r²SCAN predicts that tetragonal In5CN4 (I4/m) has a volume per atom of 12.9 Å³/atom.

r²SCAN+SOC gives rhombohedral PbSi8C (R3m) a formation energy of 0.37 eV per atom.

r²SCAN gives ScNi4Co (F-43m) an electronic density of states near the Fermi level (within about 0.2 eV) of 0.934 states/eV per atom, a spin polarization P close to the Fermi level of -67.61 % and a maximum local spin moment of 1.874 μ_B.

GGA-PBEsol gives tetragonal Mo3Co4Ni5 (P4/mmm) (uniaxially strained by -2.25% along [110]) an electronic density of states near the Fermi level (within about 0.4 eV) of 1.256 states/eV per atom, a ΔE vs. the undeformed cell of 5.800 meV per atom and a uniaxial stress (+ tensile, − compressive) of -7.782 GPa.

HSE predicts that Nb2GaC MAX phase (P63/mmc) (+1.6% uniaxial strain along [11-20]) has a calculated band gap of 0.00 eV.

HSE predicts that rhombohedral chromium diboride (R-3m) (ε_biax = +1.2% in the (10-10) plane) has a calculated band gap of 0.00 eV. Experimentally, unstrained CrB2 (P6/mmm) has a band gap of 0 eV (a metal, no gap).

PET-OMat-S (machine-learned potential) predicts that Ir3Ni2 (R-3m) (remark: without LO-TO splitting) has an ω_max(Γ) of 250 cm⁻¹.

r²SCAN+SOC predicts that Ni2AuIn2 (P3m1) has a calculated band gap of 0.00 eV.

MS-PBEl predicts that trigonal V4Se7S (P3m1) (AFM stacking of FM (0001) layers) has an electronic density of states near the Fermi level (within about 0.4 eV) of 0.453 states/eV per atom and a maximum local spin moment of 1.323 μ_B.

GGA-PBEsol gives tetragonal HfZrTiO6 (I4mm) a calculated band gap of 1.45 eV.

PBEsol+D3(BJ) gives orthorhombic GaAl4SbAs4 (Imm2) a conduction-band effective mass of 0.33 m_e.

r²SCAN+D3(BJ) predicts that C5H5ClIAs (P21/m) (at 2 GPa) has a length of lattice vector a of 7.211 angstrom, a lattice parameter b of 6.107 angstrom, a unit-cell parameter c of 8.318 angstrom, a mass per unit volume of 2.759 g cm⁻³, a ⟨d_NN⟩ of 1.300 angstrom and a smallest first-neighbour distance of iodine of 1.645 angstrom.